DFT results

At the HSE level, wz-AlN:Ca,Si with 25% Ca and 25% Si as percentages of all cation sites (stress-free, one quasi-random Al24Ca12Si12N48 cell, single domain) (remark: the same calculation in r2SCAN+rVV10 missed its lab check) shows a piezoelectric coefficient d31 of -2.9 pm/V and a piezoelectric coefficient d15 of -2.4 pm/V. At the GGA-PBEsol level, HfO2:Ti (Pca2₁, Ti on 18.8% of cation sites) (stress-free, one quasi-random Hf26Ti6O64 cell, single domain, axis 1 the long one and 3 along the polarization as counted from fluorite) (remark: not checked against measurements; uncertain, as one strain is very soft) shows a piezoelectric coefficient d31 of -11.1 pm/V, a piezoelectric coefficient d32 of -2.7 pm/V, a piezoelectric coefficient d15 of -11.7 pm/V and a piezoelectric coefficient d24 of 9.1 pm/V.